Calculated properties

Q: What does r2SCAN+rVV10 give for InYBa₃S₆ (space group R3̄c, #167)?
A: The rms displacement along one axis at 0 K (Ba) is 0.039 Å, the rms displacement along one axis at 0 K (Y) is 0.040 Å, the rms displacement along one axis at 0 K (In) is 0.038 Å and the rms displacement along one axis at 0 K (S) is 0.054 Å.

Task: estimate the r2SCAN+rVV10 result for LiUO₂(PO₄)·4H₂O (space group P4/n, #85).
Answer: rms displacement along one axis at 0 K (Li) 0.089 Å, rms displacement along one axis at 0 K (U) 0.032 Å, rms displacement along one axis at 0 K (H) 0.143 Å, rms displacement along one axis at 0 K (P) 0.044 Å and rms displacement along one axis at 0 K (O) 0.071 Å

Task: estimate the r²SCAN result for ZnMgGe₂O₆ (space group C2/c, #15).
Answer: rms displacement along one axis at 0 K (Mg) 0.050 Å, rms displacement along one axis at 0 K (Zn) 0.044 Å, rms displacement along one axis at 0 K (Ge) 0.035 Å and rms displacement along one axis at 0 K (O) 0.054 Å

Task: estimate the r²SCAN result for half-Heusler CoZrSb.
Answer: rms displacement along one axis at 0 K (Zr) 0.034 Å, rms displacement along one axis at 0 K (Co) 0.038 Å and rms displacement along one axis at 0 K (Sb) 0.032 Å

Q: What does r2SCAN+rVV10 give for GaAgLa₂Se₅ (space group Cmc2₁, #36)?
A: The rms displacement along one axis at 0 K (Ag) is 0.054 Å, the rms displacement along one axis at 0 K (La) is 0.038 Å, the rms displacement along one axis at 0 K (Ga) is 0.044 Å and the rms displacement along one axis at 0 K (Se) is 0.044 Å.

Task: estimate the r²SCAN result for MoTeO₆ (space group R3̄, #148).
Answer: rms displacement along one axis at 0 K (Mo) 0.030 Å, rms displacement along one axis at 0 K (Te) 0.028 Å and rms displacement along one axis at 0 K (O) 0.056 Å

Task: estimate the r2SCAN+U result for Mn₄Ca₅O₉ (space group Cm, #8).
Answer: rms displacement along one axis at 0 K (Ca) 0.044 Å, rms displacement along one axis at 0 K (Mn) 0.046 Å and rms displacement along one axis at 0 K (O) 0.058 Å

Task: estimate the r²SCAN result for ilmenite NaSbO₃.
Answer: rms displacement along one axis at 0 K (Na) 0.064 Å, rms displacement along one axis at 0 K (Sb) 0.031 Å and rms displacement along one axis at 0 K (O) 0.055 Å

Task: estimate the r²SCAN result for Al₃Y₂Si₂ (space group C2/m, #12).
Answer: rms displacement along one axis at 0 K (Y) 0.036 Å, rms displacement along one axis at 0 K (Al) 0.056 Å and rms displacement along one axis at 0 K (Si) 0.049 Å

Task: estimate the r2SCAN+rVV10 result for CaNa₆I₈ (space group Fm3̄m, #225).
Answer: rms displacement along one axis at 0 K (Na) 0.079 Å, rms displacement along one axis at 0 K (Ca) 0.058 Å and rms displacement along one axis at 0 K (I) 0.049 Å

Task: estimate the r²SCAN result for Gd7LuO12 (space group I212121).
Answer: rms displacement along one axis at 0 K (Gd) 0.030 Å, rms displacement along one axis at 0 K (Lu) 0.029 Å and rms displacement along one axis at 0 K (O) 0.055 Å

Q: What does r2SCAN+rVV10 give for ZnK₄As₂ (space group R3̄m, #166)?
A: The rms displacement along one axis at 0 K (K) is 0.071 Å, the rms displacement along one axis at 0 K (Zn) is 0.053 Å and the rms displacement along one axis at 0 K (As) is 0.054 Å.

Q: What does r²SCAN give for Sr3CaPtO6 (space group R-3c)?
A: The rms displacement along one axis at 0 K (Sr) is 0.038 Å, the rms displacement along one axis at 0 K (Ca) is 0.044 Å, the rms displacement along one axis at 0 K (Pt) is 0.025 Å and the rms displacement along one axis at 0 K (O) is 0.057 Å.

Q: What does r²SCAN give for PbCaSr (space group Pnma, #62)?
A: The rms displacement along one axis at 0 K (Sr) is 0.050 Å, the rms displacement along one axis at 0 K (Ca) is 0.056 Å and the rms displacement along one axis at 0 K (Pb) is 0.038 Å.

Task: estimate the r2SCAN+rVV10 result for ZrSiTe₄ (space group Cmc2₁, #36).
Answer: rms displacement along one axis at 0 K (Zr) 0.037 Å, rms displacement along one axis at 0 K (Si) 0.052 Å and rms displacement along one axis at 0 K (Te) 0.040 Å

Q: What does r2SCAN+U give for SnCr₂SrO₆ (space group R3, #146)?
A: The rms displacement along one axis at 0 K (Sr) is 0.039 Å, the rms displacement along one axis at 0 K (Cr) is 0.035 Å, the rms displacement along one axis at 0 K (Sn) is 0.030 Å and the rms displacement along one axis at 0 K (O) is 0.053 Å.